Computed values

With RPBE, we obtain for the (001) surface of HfSiAs (space group P4/nmm) (slab: large) an E<sub>ad</sub> of S using RPBE of -0.14 eV.